Calculated properties

rearranged form of bare β-Si3N4(0001), after replacing 2 N by 3 O at 1.3 places per nm², surface unit cell of 1.50 nm² / r2SCAN+rVV10 (remark: a rebuilt layer, which a real surface needn't reach) / highest occupied level of the slab's upper half (relative to vacuum) -6.54 eV / lowest unoccupied level of the slab's upper half (relative to vacuum) -3.26 eV
aminated m-HfO2(001) surface with 3.8 bridging NH2 and 3.8 bridging OH groups per nm², following uptake of 7.6 HCl molecules per nm², surface unit cell of 1.05 nm² / r2SCAN+rVV10 (remark: a rebuilt layer, which a real surface needn't reach; the starting surface has a lower form) / highest occupied level of the slab's upper half (relative to vacuum) -6.60 eV / lowest unoccupied level of the slab's upper half (relative to vacuum) -2.28 eV